Computed values

* amorphous InGaZnO4 of low density (5.53 g/cm³), O vacancy (charge +1; the missing O was bonded to 1 In, 1 Ga and 1 Zn; nearest metals Ga at 1.9 Å, In at 2.1 Å, Zn at 2.7 Å, Zn at 2.8 Å and Zn at 3.4 Å): HSE06 on r²SCAN geometries (remark: not checked against measurements; a learned potential made the glass; it may ionize in a larger cell; this form is never the stable one in HSE06) standard deviation of the whole ESR pattern from In, Ga and H hyperfine splittings 114.1 mT, standard deviation of the whole ESR pattern from In, Ga and H hyperfine splittings (without the nucleus that adds most) 42.0 mT, participation ratio of the spin (as a share of a cell of about 170 atoms) 0.053